Simulation summary

| Crystal | Symmetry | Functional | Mixing enthalpy with respect to Cmcm BaSeS and Cmcm BaTeS [meV atom⁻¹] |
|---|---|---|---|
| Ba2TeSeS2 | Pm | HSE06+D3 | 5.101 |